Computed values

reaction Ir(acac)* → Ir(CH3C(O)CC(CH3)O)* + H* on Ir(111), acac: acetylacetonate
functional: r²SCAN+rVV10//rev-vdW-DF2
remark: the same calculation in rev-vdW-DF2 missed its lab check
intrinsic activation energy of the surface step, from the adsorbed reactant: 0.91 eV

surface reaction SiH3OH_ads → SiH2OH_ads + H_ads on single-crystal Mo(111)
functional: optB88-vdW//rev-vdW-DF2
remark: the same calculation in rev-vdW-DF2 missed its lab check; it probably has a faster way to split
intrinsic activation energy of the surface step, from the adsorbed reactant: 0.01 eV
saddle-point energy with respect to the gaseous reactant: -1.74 eV

the reaction CH2C(CH2)CHO* → CH2C(CH2)CO* + H* on Ru(10-11)
functional: rev-vdW-DF2
remark: this method missed its lab check
intrinsic activation energy of the surface step, from the adsorbed reactant: 0.49 eV

the reaction AlCpCl2* → AlCl2* + (Cp)* on Al/Rh-terminated RhAl(110)
functional: r²SCAN+rVV10//rev-vdW-DF2
remark: the same calculation in rev-vdW-DF2 missed its lab check
intrinsic activation energy of the surface step, from the adsorbed reactant: 0.41 eV
saddle-point energy with respect to the gaseous reactant: -2.58 eV

MoO(NH)(OH)* → MoO(OH)* + NH* on the Mo/N-terminated β-Mo2N(001) surface
functional: optB88-vdW//rev-vdW-DF2
remark: the same calculation in rev-vdW-DF2 missed its lab check
intrinsic activation energy of the surface step, from the adsorbed reactant: 0.81 eV

reaction RhO(cod)* → RhO* + cod* on Rh(211), cod: 1,5-cyclooctadiene
functional: r²SCAN+rVV10//rev-vdW-DF2
remark: the same calculation in rev-vdW-DF2 missed its lab check; the slab's lower magnetic state isn't used
intrinsic activation energy of the surface step, from the adsorbed reactant: 0.62 eV

CH2CHCH* dissociation to CHCHCH* + H* on the NiSi(111) surface exposing both Ni and Si
functional: RPBE//rev-vdW-DF2
intrinsic activation energy of the surface step, from the adsorbed reactant: 0.90 eV